| formula | symmetry | theory | 3d orbital population per V atom (occupied states) | mean energy of the filled vanadium 3d states measured from the valence band edge [eV] | 2p orbital population per O atom (occupied states) | mean energy of the filled oxygen 2p states measured from the valence band edge [eV] |
|---|---|---|---|---|---|---|
| V₅O₁₂ | No. 5 | r2SCAN+U | 2.9 | -4.74 | 4.7 | -3.94 |